{"compound": "a shorted capacitor of polar (Pca21) Hf0.5Zr0.5O2 (001) between W(110) electrodes", "system": "8 cation planes thick, ordered alloy, bcc W strained to fit the film, abrupt single-domain model, polarization counted from cubic fluorite, with 1/2 O removed for each outermost cation at its top interface, polarized toward the top interface", "method": "TASK on r²SCAN+rVV10 geometries", "remark": "the same calculation in HSE06 missed its lab check", "conduction-band offset from the electrode Fermi level (P away from the interface) [eV]": 1.84, "electron Schottky barrier height with polarization pointing toward the interface [eV]": 1.31, "hole barrier Φh at the interface with negative bound polarization charge [eV]": 3.51, "hole barrier height for polarization directed toward the interface [eV]": 4.03}